DFT results

Within DFT-r2SCAN, phenakite (Be2SiO4) is found to have a magnetic moment per atom of 0.00 μ_B/atom.
Na3PtAu11Pb3 (P3m1) was studied in DFT-r2SCAN, where its magnetic moment per atom equals 0.00 μ_B/atom.